DFT results

Calculations on ZnTaVO6 [P1] (+3% biaxial strain parallel to (001)) with hybrid DFT (HSE06) yield a computed band gap of 4.04 eV. Calculations on B5N3AsP [Amm2] with BEEF-vdW yield a computed band gap of 0.00 eV. Calculations on InGaZnO4 (indium gallium zinc oxide) [Imma] with TASK yield a computed band gap of 3.31 eV. Experiment gives InGaZnO4 (R-3m) a band gap of 3.5 eV (single crystal). Calculations on InAl4N2P3 [R3m] (+3% biaxial strain parallel to (10-10)) with HISS+SOC yield a computed band gap of 0.64 eV. With hybrid DFT (HSE06), we obtain for ordered MoGe0.5Si1.5 [Cm] a computed band gap of 0.00 eV. With DFT (LDA), we obtain for ordered MgS0.25Se0.75 [R3m] a computed band gap of 2.57 eV. With BLYP, we obtain for BeCN2 [I-42d] (under 3 GPa pressure) a computed band gap of 4.41 eV. With hybrid DFT (HSE06), we obtain for Heusler TaCo2Ga (-3.6% biaxial strain parallel to (001)) a computed band gap of 0.00 eV. With PBE0, we obtain for B3As2Sb [I-4m2] (under 10 GPa pressure) a computed band gap of 2.14 eV. Calculations on Pb2MgSSe2 [Imm2] with hybrid DFT (HSE06) yield a computed band gap of 0.99 eV. With optB88-vdW, we obtain for HfNbTi2N2 [Pm] (at the lattice parameters of HfZrTi2N2) a computed band gap of 0.00 eV. With r²SCAN+rVV10, we obtain for MoNi3 [Pmmm] a computed band gap of 0.00 eV. Calculations on ordered In0.5Ga0.5AlO3 [R3m] with DFT-PBEsol yield a computed band gap of 2.32 eV. Calculations on antiperovskite Co3ZnC with r²SCAN+SOC yield a computed band gap of 0.00 eV. With hybrid DFT (HSE06), we obtain for IrAgCu3 [Cm] a computed band gap of 0.00 eV. With hybrid DFT (HSE06), we obtain for zinc-blende CdTe [F-43m] a computed band gap of 1.50 eV. As measured, it has a band gap of 1.5 eV (bulk). Calculations on BaMnNiSb2 [F222] with hybrid DFT (HSE06) (remark: doubtful: it relaxed to a cell whose proportions differ from the given one's by over 8%) yield a computed band gap of 0.00 eV. With SCAN, we obtain for CsMg2Cd2As3 [P4mm] a computed band gap of 1.25 eV. Calculations on CoGe2 (cobalt digermanide) [Cmce] (-1.5% biaxial strain parallel to (100)) with DFT (LDA) yield a computed band gap of 0.00 eV. When unstrained CoGe2 (phase not stated) is measured, the band gap is 0 eV (metallic, no gap). Calculations on KInO2 [P63/mmc] (+2% biaxial strain parallel to (11-20)) with DFT (LDA) yield a computed band gap of 2.15 eV. Calculations on KZnSb [P-6m2] with SCAN0 yield a computed band gap of 1.84 eV. Calculations on WZrS2Se2 [P3m1] with hybrid DFT (HSE06) yield a computed band gap of 0.00 eV. With DFT (LDA), we obtain for Tl2PtBr5Cl [I4mm] a computed band gap of 0.75 eV. With RS-DDH, we obtain for MgHgSe2 [P-4m2] (+1.2% biaxial strain in the (001) plane) a computed band gap of 1.36 eV. With DFT-PBEsol, we obtain for RhAl3 [Pm-3m] a computed band gap of 0.00 eV. Calculations on CsRbInBr5 [Pmmm] with DD-r²SCANH+SOC yield a computed band gap of 4.71 eV. Calculations on 2H-zinc(II) selenide with vdW-DF3-opt1 yield a computed band gap of 1.13 eV. In the lab, ZnSe (P63mc) shows a band gap of 2.8 eV (wurtzite, 0 K, direct). With DFT-PBEsol, we obtain for Sr4La2AlInO2 [I4/mmm] a computed band gap of 0.00 eV. With DFT (r2SCAN), we obtain for BaAgInSn2 [Imm2] a computed band gap of 0.00 eV. Calculations on ordered SrSe0.25S0.75 [Pm-3m] with DFT (r2SCAN) yield a computed band gap of 2.83 eV. Calculations on NaGaGeO4 [I-4] with DD-r²SCANH yield a computed band gap of 7.23 eV. With hybrid DFT (HSE06), we obtain for HfSnO4 [Pmmm] a computed band gap of 3.80 eV.